Simulation summary

At the r²SCAN level, an O atom (bonded to 1 Ga and 2 Zn; 3.41 Å from the defect) at an O vacancy (charge 0; the missing O was bonded to 1 In and 2 Ga; nearest metals In at 1.5 Å, Ga at 1.7 Å, Ga at 2.8 Å, Zn at 3.2 Å and Zn at 3.3 Å) in amorphous 2:1:1 indium-gallium-zinc oxide (remark: not checked against measurements; a learned potential made the glass; with the core hole its sign may differ) shows an initial-state O 1s core-level binding energy shift relative to the O average in the defect-free film of -0.58 eV and an initial-state chemical shift of the O 1s XPS binding energy from the same atom's defect-free value of -0.06 eV.
At the HSE06 + Boltzmann transport with a constant mean free path level, ZrNiGa in P-62m (r2SCAN structure) (remark: the same calculation in r2SCAN missed its lab check; so anisotropic that a polycrystal's value can lie far from the mean; numerically unsure, as it hardly conducts in one direction) shows an ordinary Hall coefficient R_0 at 295 K in a weak field parallel to a (negative for electron-like carriers) of -0.611 ×10⁻¹⁰ m³/C, a low-field ordinary Hall coefficient R_H at 295 K for B ∥ c of 49.3 ×10⁻¹⁰ m³/C and a directionally averaged low-field Hall coefficient R_0 at T = 295 K of 16.0 ×10⁻¹⁰ m³/C.
According to r²SCAN, H_i in wurtzite aluminum nitride (trigonal C_3v center, charge q = -1) has a mean separation of the defect's hydrogen atom from 3 neighbouring aluminum atoms of 1.746 angstrom and a total spin magnetic moment of 0 Bohr magnetons.
At the ωB97M-V//ωB97X-D3(BJ) level, the gas-phase dissociation AsCl2(OtBu)⁺ → AsCl(OtBu) + Cl⁺ (remark: not checked against measurements; the ion is at best metastable) shows a D(0 K) of 6.76 eV.
At the HSE06 ΔSCF on r2SCAN+rVV10 geometries level, a C atom (in C6H10; bonded to 3 H and C; one of 2 alike) of reacted 3-hexyne (turned into C7H13 (with CH3 from the slab, on Si)) on low-cristobalite SiO2 (101) facet carrying trimethylsilyloxy groups at 2.4/nm² and OH at 2.4/nm² (coverage = 0.61/nm2) (remark: its lab check passed, but had no case like this; one of several forms of this termination; other products may be lower) shows an E_B(C 1s) (adsorbate-free surface E_vac = 0, calibrated to one experimental line) of 289.13 eV.
At the HSE06 (relaxed in HSE06) level, an O vacancy in amorphous Ga-Zn oxide (Ga:Zn = 1:1) (162-atom sample no. 1) (remark: a learned potential made the glass; not checked against measurements) shows a migration energy for long-range transport measured from the global-minimum site, charge state +2 of 1.87 eV.
At the HSE06 level, P_Si in Si2N2O (disilicon dinitride oxide) in #36 (charge 0, spin 1/2, about C1 symmetry, nucleus: N with 2 Si at 1.71 Å and 1 P at 1.81 Å, 1.81 Å from the atom with the most spin) (remark: this charge is never the stable one) shows a smallest-magnitude principal value of the ¹⁴N hyperfine tensor of 70.2 MHz, a ¹⁴N principal hyperfine coupling constant (middle by magnitude) of 70.7 MHz, a principal ¹⁴N hyperfine coupling constant of largest magnitude of 100 MHz and a core-polarization correction to the ¹⁴N Fermi-contact hyperfine coupling of -8.71 MHz.
According to ωB97M-V//PBE0-D3(BJ), the gas-phase reaction Te(NiPr2)2 → Te(NHiPr)(NiPr2) + propene (remark: not checked against measurements) has an enthalpy of reaction at 298 K of 62.9 kJ/mol, a reaction free energy at 298 K and 1 bar of 5 kJ/mol, a reaction free energy at 500 K and 1 bar of -36 kJ/mol and a reaction free energy at 700 K and 1 bar of -76 kJ/mol.